Computed values

formula & symmetry & theory & shear modulus [GPa] & Young's modulus [GPa] \\
\hline
Ti4Nb3Mo2 & #2 & PBEsol & 44 & 122 \\
CrMnCoSi & #216 & r2SCAN & 105 & 260 \\
Ru2SiB2 & #139 & r2SCAN & 177 & 443 \\
cesium telluride (Cs2Te) & #62 & r2SCAN+rVV10 & 5 & 12 \\
Cu3ScO6 & #12 & r2SCAN & 48 & 123 \\
Mg6Pt & Cmcm & r2SCAN & 30 & 77 \\
AgHg3Cd8Se12 & P1 & r2SCAN+rVV10 & 10 & 29 \\
C2H2N6 & P21/c & r2SCAN+rVV10 & 5 & 13 \\
FeCo5Ga2 & #139 & r2SCAN+rVV10 & 95 & 243 \\
Th3Rh7Be2 & #65 & r2SCAN & 38 & 107 \\
ErV3O9 & #15 & r2SCAN+U & 18 & 46 \\
Sr3AlAs3 & #64 & r2SCAN+rVV10 & 27 & 68 \\